Computed values

Q: What does r²SCAN+rVV10 give for the reaction OH* + N2H4 → NHNH2* + H2O (surface group's replacement) on hydroxylated α-Al2O3(0001) (15.3 bridging OH nm⁻²) (1.37 nm² supercell) (remark: the product isn't quite the equation's)?
A: The new Al-N bond length in the product is 1.79 Å.